Computed values

gaseous ScO(OH)⁻, doublet, anion of: hydroxooxoscandium by ωB97X-D3(BJ) -> charge on the Sc atom from Hirshfeld population analysis (HPA) 0.05 e, Hirshfeld charge of the monatomic O ligand on the Sc center -0.67 e, Hirshfeld charge on the hydroxyl group -0.38 e, Hirshfeld spin density on Sc 0.98, unpaired spin population on the terminal O of the central Sc from Hirshfeld analysis 0.00, Hirshfeld fragment spin population ρ_spin of the hydroxo ligand 0.01
gaseous Sc(SH)⁺, doublet, cation of: (sulfanyl)scandium by ωB97X-D3(BJ) -> charge on the Sc atom from Hirshfeld population analysis (HPA) 1.09 e, Hirshfeld partial charge of the hydrosulfido ligand -0.09 e, Hirshfeld spin density on Sc 1.00, Hirshfeld spin population on the sulfanyl ligand 0.00
gaseous ScBr3, name: scandium tribromide by ωB97X-D3(BJ) -> charge on the Sc atom from Hirshfeld population analysis (HPA) 0.59 e, q_Hirshfeld per Br atom -0.20 e
gaseous Sc(SiH3)3, name: tris(silyl)scandium by ωB97X-D3(BJ) -> charge on the Sc atom from Hirshfeld population analysis (HPA) 0.59 e, Hirshfeld charge on each silyl ligand -0.20 e
gaseous Sc(OMe)3, name: trimethoxoscandium by ωB97X-D3(BJ) -> charge on the Sc atom from Hirshfeld population analysis (HPA) 0.84 e, net Hirshfeld charge per methoxo group -0.28 e
gaseous Sc(SH)2⁻, singlet, anion of: bis(sulfanyl)scandium by ωB97X-D3(BJ) -> charge on the Sc atom from Hirshfeld population analysis (HPA) -0.15 e, Hirshfeld charge of each hydrosulphide ligand -0.42 e
gaseous ScCl3(C2H4), name: trichloro(ethylene)scandium by ωB97X-D3(BJ) -> charge on the Sc atom from Hirshfeld population analysis (HPA) 0.51 e, q_Hirshfeld per Cl atom -0.25 e, Hirshfeld partial charge on the coordinated ethylene 0.24 e
gaseous ScH2(OH)⁻, doublet, anion of: dihydrido(hydroxo)scandium by ωB97X-D3(BJ) -> charge on the Sc atom from Hirshfeld population analysis (HPA) -0.05 e, q_Hirshfeld of each terminal H on the central Sc -0.30 e, Hirshfeld charge on the hydroxyl group -0.35 e, Hirshfeld spin density on Sc 0.96, Hirshfeld spin on each terminal H bound directly to the central Sc 0.01, Hirshfeld fragment spin population ρ_spin of the hydroxo ligand 0.02
gaseous ScCl2(OEt)⁻, doublet, anion of: dichloro(ethoxo)scandium by ωB97X-D3(BJ) -> charge on the Sc atom from Hirshfeld population analysis (HPA) 0.22 e, q_Hirshfeld per Cl atom -0.42 e, Hirshfeld partial charge of the ethoxo group -0.39 e, Hirshfeld spin density on Sc 0.93, Hirshfeld atomic spin population of each Cl 0.02, Hirshfeld ρ_spin(OEt) 0.03
gaseous ScH(NHMe)2⁺, doublet, rearranged, cation of: hydridobis(methylamido)scandium by ωB97X-D3(BJ) -> charge on the Sc atom from Hirshfeld population analysis (HPA) 0.68 e, Hirshfeld spin density on Sc 0.95
gaseous ScOCl⁺, doublet, cation of: chlorooxoscandium by ωB97X-D3(BJ) -> charge on the Sc atom from Hirshfeld population analysis (HPA) 1.24 e, charge on the O atom from Hirshfeld population analysis (HPA) -0.17 e, charge on the Cl atom from Hirshfeld population analysis (HPA) -0.07 e, Hirshfeld spin density on Sc 0.02, Hirshfeld spin density on O 0.94, Hirshfeld spin density on Cl 0.04